When gaseous BEt (name: ethylboron) is calculated with G0W0@ωB97X-D3(BJ)//ωB97X-D3(BJ) (remark: not checked against measurements), the binding energy of occupied level 6 (counted from the highest, with levels of like energy grouped) is 21.5 eV and the binding energy of occupied level 7 (counted from the highest, with levels of like energy grouped) is 25.0 eV.